When Al2CaNi2 [Fmmm] is calculated with r2SCAN-L, the DOS within ~0.4 eV of E_F is 0.568 states/eV per atom.
When a neutral missing Mo atom (next to 4 Mo and 4 W) in Mo5W2 [I4/mmm] (35-atom simulation cell) is calculated with PBEsol, the DOS within ~0.4 eV of E_F is 0.593 states/eV per atom.
We ran PBEsol on Ag on the Co site in Co3V [Pm-3m] (sublattice concentration 1/24) and found that its DOS within ~0.4 eV of E_F is 0.987 states/eV per atom.
When AlFe8 [I4/mmm] is calculated with HSE06, the DOS within ~0.4 eV of E_F is 0.375 states/eV per atom, the DOS spin polarization near E_F is -45.41 % and the largest on-site spin moment is 2.985 μ_B.